InLiO (P-42m) | PBE | calculated band gap 0.00 eV
Ag3LiS2 (Ibam) | CHGNet 0.3.0 (machine-learned potential) (remark: doubtful: it relaxed to a cell whose proportions differ from the given one's by over 8%) | volume 21.7 Å³ per atom
B1 scandium nitride, +1.2% [110] uniaxial strain | PET-MAD-S 1.6 (machine-learned potential) | energy relative to the unstrained cell 1.870 meV/atom | uniaxial stress, positive in tension 4.517 GPa
KMgAs (P4/nmm), -1.5% (100) biaxial strain | PW91 | calculated smallest direct gap 1.241 eV